First-principles data

low-density a-InGaZnO4 model with ρ = 4.75 g·cm⁻³, O atom (bonded to 1 Ga and 3 Zn at 1.91 to 2.12 Å), pristine, quenched model 1 by HSE06 on r2SCAN geometries (remark: such values missed their lab check; a learned potential made the glass) -> nuclear quadrupole coupling constant C_Q of ¹⁷O -2.45 MHz